Simulation summary

Al deposited on a-HfSiO4
functional: DFT (r2SCAN)
remark: a learned potential made the glass; this method failed a lab check: effective work function on HfO₂
effective work function: 3.91 eV

Ca3GeO(100) covered by MgV2O6(001)
functional: r2SCAN+rVV10
work of separation: 1.60 J/m²
shortest distance across: 2.25 Å
interface dipole: 2.37 eV

OsSb2(110) covered by Pt(110)
functional: r2SCAN+rVV10
remark: this method failed a lab check: work of separation
work of separation: 3.32 J/m²

Pnma IrGe(001) on P-3m1 Nd2O3(01-11)
functional: r2SCAN+rVV10
shortest distance across: 1.89 Å
interface dipole: 1.69 eV

P63/mmc Ti(0001) on Pm-3m Ca3BiN(110)
functional: r2SCAN+rVV10 with HSE06 band edges
remark: this method failed a lab check: a barrier's change between two metals on one substrate
electron barrier: 0.449 eV

Ti5Si3 on SiGe(001)
functional: r2SCAN with HSE06 band edges
electron barrier: 0.584 eV
hole barrier: 0.450 eV

Zn3P2(001) covered by Ba2ZrO4(001)
functional: r2SCAN+rVV10
work of separation: 1.00 J/m²
shortest distance across: 1.94 Å
interface dipole: -2.29 eV

Pm-3m LiTl(111) on R-3c Ga2O3(0001)
functional: r2SCAN+rVV10
shortest distance across: 1.93 Å
interface dipole: -1.66 eV

Li2Mg2Ga (Cmcm)
functional: DFT (r2SCAN)
bulk modulus: 36 GPa

Au(111) coating on MgO(001)
functional: r2SCAN+rVV10 with HSE06 band edges
electron barrier: 4.31 eV

AgInTe2(110) covered by YH2(110)
functional: r2SCAN+rVV10
shortest distance across: 1.90 Å
interface dipole: -2.49 eV

CdP2(100) covered by AlInAs2(100) [zincblende (110)]
functional: r2SCAN+rVV10
work of separation: 0.512 J/m²
shortest distance across: 2.42 Å
interface dipole: 0.420 eV

interface between a-Nb2O5 and 4H-SiC
functional: r2SCAN with hybrid band edges
remark: a learned potential made the glass
hole barrier: 2.31 eV

La8Ge5Te (I-4)
functional: DFT (r2SCAN)
volume: 30.0 Å³/atom

BaZrO3(100) deposited on ThOSe(001)
functional: r2SCAN+rVV10 with HSE06 band edges
valence offset (film less substrate): 0.302 eV
conduction offset (film less substrate): 3.67 eV

Zn0.625Mg0.375S0.9375Te0.0625/Ga0.8125Al0.1875As heterojunction, coherently strained to (110)-oriented GaAs
functional: HSE06 + spin-orbit coupling
hole barrier from the first layer into the second: -1.37 eV
calculated first layer's gap: 2.84 eV
calculated second layer's gap: 1.53 eV

I4/mmm Sr3Ti2O7(001) on Fm-3m CaF2(110), fit 2
functional: r2SCAN+rVV10
work of separation: 0.649 J/m²
shortest distance across: 2.43 Å
interface dipole: -0.561 eV

I-43d Cu15Si4(110) on P-3m1 ZrS2(0001)
functional: r2SCAN+rVV10 with HSE06 band edges
remark: this method failed a lab check: a barrier's change between two metals on one substrate
electron barrier: 0.231 eV
hole barrier: 1.44 eV

K contact on GaAs(110)
functional: r2SCAN with HSE06 band edges
remark: this method failed a lab check: a barrier's change between two contacts on one III–V crystal; this method failed a lab check: a barrier's change between two nitrides or other such compounds on Si or Ge
electron barrier: 0.568 eV
hole barrier: 0.657 eV

hexagonal MoTe2(0001) covered by La4O4Se3(110)
functional: r2SCAN+rVV10
work of separation: 0.391 J/m²
shortest distance across: 3.10 Å
interface dipole: 0.232 eV

I4/mmm WSi2(001) on P63/mmc BaNiO3(11-20)
functional: r2SCAN+rVV10
remark: this method failed a lab check: work of separation
work of separation: 3.14 J/m²

Hf deposited on a-SiO2
functional: r2SCAN with HSE06 band edges
remark: a learned potential made the glass; doubtful
hole barrier: 5.53 eV

TiSi2 contact on BAs(001)
functional: r2SCAN with HSE06 band edges
remark: this method failed a lab check: a barrier's change between two contacts on one III–V crystal; this method failed a lab check: a barrier's change between two nitrides or other such compounds on Si or Ge
electron barrier: 1.27 eV
hole barrier: 0.489 eV

Al0.75In0.25N/Ga0.9375Al0.0625N heterojunction, coherently strained to (10−10)-oriented In0.125Ga0.875N
functional: HSE06 + spin-orbit coupling
calculated second layer's gap: 3.07 eV

Ge(111) covered by Th3N4(0001)
functional: r2SCAN+rVV10
work of separation: 1.44 J/m²
shortest distance across: 1.88 Å
interface dipole: -1.46 eV

Y3NbO7 (C222_1)
functional: DFT (r2SCAN)
density: 5.35 g/cm³
energy above competing phases: 7 meV/atom
cohesive energy: 7.16 eV/atom

MgAu(110) on top of Y2Ge2O7(101)
functional: r2SCAN+rVV10 with HSE06 band edges
remark: this method failed a lab check: a barrier's change between two metals on one substrate
electron barrier: 1.42 eV
hole barrier: 4.41 eV

Cu2CdSiTe4(103) covered by Ta2C(01-11)
functional: r2SCAN+rVV10
shortest distance across: 1.97 Å
interface dipole: -0.0782 eV

Pd2Si(10-10) on top of GdInO3(11-20), coincidence cell 2
functional: r2SCAN+rVV10 with HSE06 band edges
remark: this method failed a lab check: a barrier's change between two metals on one substrate; 4f levels left out
electron barrier: 0.207 eV
hole barrier: 3.33 eV

TeO3(11-20) covered by NbSe2(0001)
functional: r2SCAN+rVV10
shortest distance across: 1.73 Å
interface dipole: -1.12 eV

SnO2(100) covered by HfS2(0001), coincidence cell 2
functional: r2SCAN+rVV10
work of separation: 0.297 J/m²
shortest distance across: 3.05 Å
interface dipole: -0.398 eV

AlP(100) covered by BaSrTi2O6(110) [perovskite (100)], coincidence cell 2
functional: r2SCAN+rVV10
work of separation: 1.84 J/m²
shortest distance across: 1.75 Å
interface dipole: -0.550 eV